DFT results

At the DFT (PBEsol) level, the (112̄0) facet of intermetallic MnCuGa (P6̄m2, no. 187) (slab thickness = 6.1 Å) shows a net magnetic moment of 1.1 μB/atom.

At the HSE06 hybrid DFT level, the neutral Cdᵢ defect in CdZnSeTe (R3m, no. 160) (cell size N_atoms = 28) shows a largest shift of a host atom of 2.877 Å.

According to MACE-MPA-0 (machine-learned potential), V₅Ru₆Si (vanadium ruthenium silicide) (Cmmm, no. 65) has a lowest optical phonon at the zone centre (negative if imaginary) of 81.02 cm⁻¹.

According to r2SCAN meta-GGA, the (101̄1) facet of CaBe₂P₂ (calcium beryllium phosphide) (P3̄m1, no. 164) (slab thickness = 8.7 Å) has a calculated band gap of 1.4 eV.

At the HSE06 hybrid DFT level, potassium on the rubidium site in RbSn2Br5 (Fmmm, No. 69) (1/4 substitution) shows a substitution energy of 0.1 eV.

At the TASK level, ScIn₂Ga₃N₆ (scandium indium gallium nitride) (P3m1, no. 156) shows a calculated widest gap near the Fermi level of 1.418 eV and a calculated gap between filled and empty levels of 1.418 eV.

According to optB86b-vdW, a neutral Hf vacancy (9-fold site) in Hf2TaMoSi2 (Pmn21) (24-atom cell, from the pure elements) (remark: doubtful: it includes the strain energy of another functional's geometry) has a formation energy of 4.9 eV.

According to r2SCAN meta-GGA, the Zr_Ti defect in intermetallic SrTiIr (P4/nmm, no. 129) (site fraction 1/8) has a lattice constant a of 4.318 Å, a lattice constant c of 8.309 Å, a mean distance from the doped site to its 4 nearest neighbours of 2.622 Å and a change in volume per atom of 0.250 %.

According to r2SCAN meta-GGA, a (112̄0)-oriented film of intermetallic IrCo₂Ni (≈8-Å-thick layer) has a density of states within about 0.2 eV of the Fermi level of 0.880 states/eV per atom, a spin polarisation near the Fermi level of -62.18 % and a largest spin moment on one atom of 2.191 μB.

At the DSH level, KNaHgTe₂ (potassium sodium mercury telluride) (I4̄m2, no. 119) shows a calculated widest gap near the Fermi level of 1.230 eV and a calculated gap between filled and empty levels of 1.230 eV.

At the TM level, intermetallic MgLa₂Ga₂ (P4/mbm, no. 127) shows a density of states within about 0.4 eV of the Fermi level of 1.077 states/eV per atom.

According to DFT (PBEsol), ε-Ti2N (P42/mnm) has a density of states within about 0.4 eV of the Fermi level of 0.507 states/eV per atom.